Computed values

gaseous CH2BrI, name: bromoiodomethane
functional: G0W0@ωB97X-D3(BJ)//ωB97X-D3(BJ)
remark: not checked against measurements
BE of occupied level 6 (levels counted from the highest, degeneracies grouped): 20.5 eV
BE of occupied level 7 (levels counted from the highest, degeneracies grouped): 22.9 eV
BE of occupied level 8 (levels counted from the highest, degeneracies grouped): 26.0 eV

gaseous HN3, name: hydrazoic acid
functional: G0W0@ωB97X-D3(BJ)//ωB97X-D3(BJ)
remark: not checked against measurements
BE of occupied level 6 (levels counted from the highest, degeneracies grouped): 20.8 eV
BE of occupied level 7 (levels counted from the highest, degeneracies grouped): 30.4 eV
BE of occupied level 8 (levels counted from the highest, degeneracies grouped): 35.8 eV